Computed values

compound  space group  system  functional  remark  result
TiTa2  I4/mmm  (110) surface, 13.9 Å film  PBEsol+SOC  -  work function 4.8 eV
HfO8Pb5  Cccm  small pair separation  DD-RSH-CAM+SOC  -  theoretical largest gap near EF 3.143 eV; theoretical energy of the lowest unoccupied state relative to the highest occupied state 3.143 eV
anatase TiO2  I41/amd  Ag substituting for Ti, 1 in 10  r2SCAN  -  total magnetic moment per cell 1 Bohr magnetons; largest local magnetic moment (spin contribution) 0.352 Bohr magnetons
Fe5Co3PdNi  P4mm  (110) surface, 5.7 Å film  r2SCAN  -  work function 4.8 eV
AuIn3Ni2Y3  P31m  -  r2SCAN+rVV10  -  density of states within about 0.4 eV of the Fermi energy 0.560 states/eV per atom
Re3MoO12  Pmmm  V substituting for Re (site 1 of 2), 1 in 6  PET-MAD-S 1.6 (machine-learned potential)  -  energy of substitution -1.6 eV
CaMg2Ir  Cmcm  (110) surface, 11.7 Å film  r2SCAN+SOC  doubtful  density of states within about 0.2 eV of the Fermi energy 0.521 states/eV per atom
Cu5Sb  C2/m  -  PBEsol  -  formation energy from the elements 0.1 eV/atom
AlIn2Sr2  C2/m  -  PBEsol  -  density of states within about 0.4 eV of the Fermi energy 0.508 states/eV per atom
SrCoSi  P4/nmm  -  SevenNet-0 (machine-learned potential)  doubtful: it relaxed to a cell whose proportions differ from the given one's by over 8%  elastic stiffness constant C44 17.88 GPa; ν (Hill average) 0.270; longitudinal sound velocity vl (polycrystalline) 3.859 km/s; aggregate shear-wave velocity VS 2.166 km/s; Debye temperature from elastic constants 256.6 K
CdHg3Te4  I-42m  -  B3LYP  -  theoretical band gap 0.3 eV
Al3Ca3NiSi2  P-62m  -  PBEsol  -  shear modulus (VRH average) 58.85 GPa; aggregate Young's modulus Y (VRH) 139.4 GPa; elastic stiffness constant C11 140.3 GPa; elastic stiffness constant C12 31.87 GPa; elastic stiffness constant C13 44.98 GPa; elastic stiffness constant C33 139.3 GPa
Bi2LaPd  C2/m  neutral La interstitial (La_i), vs. pure elements, 32 atoms/cell  PBEsol  -  ΔEf 0.1 eV
O4SiSn  Cmmm  (010) facet, film thickness 6.4 Å  r2SCAN  -  CBM depth below vacuum 5.5 eV
Nb6WRh  I4/mmm  neutral Rh-on-Nb antisite (8-fold site), 32-atom cell, from the pure elements  BEEF-vdW  doubtful: it includes the strain energy of another functional's geometry  ΔEf -0.6 eV
VOs  Pm-3m  neutral V vacancy, 32-atom cell, Os-rich  MACE-MPA-0 (machine-learned potential)  -  ΔEf 0.7 eV